{"compound": "Ir₂PtNi", "space_group": "I4̄m2", "method": "PBEsol", "electronic density of states near the Fermi level (within about 0.2 eV) [states/eV per atom]": 1.148, "average electron speed at the Fermi level [10⁵ m/s]": 3.458, "polycrystalline shear modulus in the Voigt-Reuss-Hill approximation [GPa]": 155.5, "E_VRH [GPa]": 402.5, "elastic constant C11 [GPa]": 473.1, "elastic constant C12 [GPa]": 264.0}